Simulation summary

compound  symmetry  system  method  remark  atomic volume [Å³/atom]
tetragonal CoNiAgAl₃  #139  ordering with I4/mmm symmetry, 80% of pairs unlike  r2SCAN  -  13.0
Ag5Al6  Immm  at 1.5 GPa  r2SCAN  -  16.7
tetragonal CoFeAl  #107  -  SevenNet-l3i5 (machine-learned potential)  doubtful: it relaxed to a cell whose proportions differ from the given one's by over 8%  12.1
trigonal In₂AlNAs₂  #164  -  r2SCAN  -  17.8
SrZnGe2O6  R-3  -  r2SCAN+D3(BJ)-ATM  -  13.2
L21 MnCo₂Al  -  -  HSE12  doubtful  13.8
trigonal Co₆NiTa₂V₂  #156  -  HSE06  -  12.1
orthorhombic Cd₂Hg₂SeTe₃  #42  -  HSE06  -  33.7
monoclinic CaOF  #12  +2.4% biaxial strain parallel to (001)  HSE06  -  13.5
tetragonal LiCo₂SbSe₄  #121  -  PET-OMAD-S (machine-learned potential)  -  21.8
trigonal CaAl₂SnO₆  #164  -  r2SCAN+D3(BJ)  -  11.2
monoclinic Mg₂MnWO₆  #14  -  PET-OMat-S (machine-learned potential)  -  11.2